First-principles data

With r2SCAN+U, we obtain for monoclinic NiBF5 (No. 15) an average spin moment ms per Ni site including the moments it induces of 2 Bohr magnetons.
Calculations on orthorhombic Y5Sb2P (No. 62) with r2SCAN+rVV10 yield a distance between the nearest yttrium and phosphorus atoms of 2.70 angstrom and a distance between the nearest yttrium and antimony atoms of 3.10 angstrom.